Calculated properties

HSEsol run on CaAu2Si2 (space group Fmmm) finished: density of states within about 0.4 eV of the Fermi level = 0.239 states/eV per atom
PBEsol run on Ni6ZrHf2Mg3 (space group Immm, orthorhombic) finished: density of states within about 0.4 eV of the Fermi level = 0.703 states/eV per atom, shear modulus (Hill average) = 57.84 GPa, Young's modulus (Hill average) = 152.0 GPa, highest zone-centre vibration of the computed cell = 309.0 cm⁻¹, energy of mixing from MgZrNi2 and MgHfNi2 in the Fm-3m structure = 0.372 meV/atom, Poisson's ratio (Hill average) = 0.314
LDA run on Fe4CoNiB4 (space group C2/m) finished: density of states within about 0.4 eV of the Fermi level = 1.028 states/eV per atom, spin polarisation near the Fermi level = -46.20 %, largest spin moment on one atom = 1.434 μB
HSE06 run on AlIr2ZrY (space group F222, orthorhombic) finished: density of states within about 0.4 eV of the Fermi level = 0.534 states/eV per atom